DFT results

When the CH3C(O)2CHC(CH3)O + O → CH3C(O)2CHC(CH2)O + OH reaction with all species adsorbed on Ir(100) is calculated with optB88-vdW//rev-vdW-DF2 (remark: the same calculation in rev-vdW-DF2 missed its lab check), the activation barrier with respect to the separately adsorbed reactants is 0.87 eV.